DFT results

When BaTa18Mo16As4 (barium tantalum molybdenum arsenide) (#123) is calculated with r2SCAN+rVV10, the density is 12.57 g/cm³ and the states at Fermi level is 0.47 per eV per atom.
We ran r2SCAN meta-GGA on Ta8Si9As7 (#99) and found that its density is 9.64 g/cm³, its energy above competing phases is 8 meV/atom, its cohesive energy is 5.77 eV/atom and its states at Fermi level is 0.24 per eV per atom.
We ran r2SCAN meta-GGA on CuP15 (copper phosphide) (#14) and found that its density is 2.34 g/cm³ and its cohesive energy is 3.47 eV/atom.
When ordered HgTe0.5S0.5 (#122) is calculated with r2SCAN+rVV10, the density is 7.80 g/cm³, the energy above competing phases is 35 meV/atom, the cohesive energy is 1.93 eV/atom and the states at Fermi level is 0.00 per eV per atom.
We ran r2SCAN meta-GGA on Ti2Mn2Sr3BaO12 (#115) and found that its density is 5.71 g/cm³, its energy above competing phases is 22 meV/atom and its cohesive energy is 5.89 eV/atom.
We ran r2SCAN meta-GGA on intermetallic Zr5MnAl3 (#193) and found that its density is 5.57 g/cm³, its energy above competing phases is 133 meV/atom, its cohesive energy is 5.01 eV/atom and its states at Fermi level is 0.61 per eV per atom.
We ran r2SCAN meta-GGA on CaSi4O9 (#150) and found that its density is 3.24 g/cm³, its energy above competing phases is 95 meV/atom and its cohesive energy is 6.33 eV/atom.
We ran r2SCAN meta-GGA on intermetallic NiRh3Pt2 (#123) and found that its density is 15.21 g/cm³, its energy above competing phases is 8 meV/atom, its cohesive energy is 5.44 eV/atom and its states at Fermi level is 1.18 per eV per atom.